DFT results

HISS run on TaRuPt4 (#216) finished: mean atomic volume = 15.9 Å³ per atom